Computed values

Compound, Case, Method, Length of the breaking Nb–Cl bond [Å], Mayer bond index of the breaking Nb···Cl bond, Length of the breaking Si–Si bond [Å], Breaking-bond Si-Si bond order (Mayer), d(Nb–Si) of the forming bond [Å], Mayer bond order of the forming Nb-Si bond
saddle point for the gas-phase NbCl5 + Si2Cl6 → Nb(SiCl3)Cl4 + SiCl4 silylation reaction, singlet path, ωB97X-D3(BJ), 2.70, 0.45, 2.67, 0.56, 3.27, 0.20